Calculated properties

An O atom (in C13H17HfO4; bonded to C and Hf; accepting an H bond from O) of the adsorbed product of the step O-Hf(MeCp)2(OMe)* + O3 → O-Hf(MeCp)(OMe)(MeCpO3)* (earlier: Hf(MeCp)2Me(OMe) binds at O-H and loses Me as CH4) on (101) surface of α-cristobalite SiO2 with a single-silanol density of 4.9 nm⁻² (adsorbed at an areal density of 0.61/nm²) was studied in PBEsol ΔSCF on r2SCAN+rVV10 geometries (remark: its lab check passed, but had no case like this; the product may have lower forms), where its core-level O 1s binding energy (from the vacuum level of the adsorbate-free surface, calibrated to one measured line) equals 537.59 eV and its core-level O 1s binding-energy shift (relative to the substrate's own line) equals -0.35 eV.